Computed values

According to DFT (r2SCAN), VMo5Cr4 (space group P4/mmm) has an Im ε_inter at ħω = 3 eV of 29 and an Im ε_inter at ħω = 5 eV of 14.
According to DFT (r2SCAN), CoMoTiV (space group F-43m) has a mean Bader atomic volume of titanium of 9.6 Å^3, a mean Bader atomic volume of vanadium of 10.8 Å^3, a mean Bader atomic volume of molybdenum of 18.6 Å^3 and a mean Bader atomic volume of cobalt of 15.3 Å^3.